First-principles data

With r²SCAN, we obtain for GaZnAgTe<sub>3</sub> (space group C222<sub>1</sub>) a net magnetization of 0.0 μB per atom.
Calculations on MnMoNb<sub>4</sub> (space group P4/mmm) with r²SCAN yield a net magnetization of 0.0 μB per atom.
Experimentally, AlFeO3 (orthorhombic, Pna21) has a saturation moment per atom of 0.08 μB (powder, approximate, spontaneous magnetization per Fe). Calculations on AlFeO<sub>3</sub> (space group R-3) with r²SCAN+U yield a net magnetization of 0.0 μB per atom.
With r²SCAN, we obtain for BaBi2Ta2O9 (space group I4/mmm) a net magnetization of 0.0 μB per atom.
With r²SCAN+U, we obtain for V<sub>4</sub>MgO<sub>10</sub> (space group P-1) (remark: the magnetic order is undecided) a net magnetization of 0.1 μB per atom.
Calculations on NbHf<sub>3</sub>C<sub>4</sub> (space group Pm-3m) with r²SCAN yield a net magnetization of 0.0 μB per atom.
Calculations on Sb<sub>2</sub>TeSe<sub>2</sub> (space group R-3m) with r²SCAN+D3 yield a net magnetization of 0.0 μB per atom.
Calculations on Cu<sub>2</sub>Y<sub>7</sub>Te<sub>2</sub> (space group Imm2) with r²SCAN+rVV10 (remark: the magnetic order is undecided) yield a net magnetization of 0.0 μB per atom.
With HSE06, we obtain for CdSe (cadmium selenide) (space group P6<sub>3</sub>mc) a net magnetization of 0.0 μB per atom.
Calculations on ordered In<sub>0.5</sub>Al<sub>0.5</sub>O (space group R-3m) with HSE06 yield a net magnetization of 0.0 μB per atom.
Calculations on MgCa<sub>2</sub>BaSi<sub>2</sub>O<sub>8</sub> (space group P-3) with r²SCAN yield a net magnetization of 0.0 μB per atom.
With r²SCAN+rVV10, we obtain for WSn<sub>3</sub>O<sub>6</sub> (space group C2/c) a net magnetization of 0.0 μB per atom.